DFT results

formula & symmetry & system & method & theoretical band gap E_g [eV] \\
\hline
HgPdCs2Cl6 & I4/mmm, tetragonal & - & LDA & 1.4 \\
TlKCl2(110) surface & Fm-3m, cubic & thickness t = 5.3 Å & r2SCAN & 4.5 \\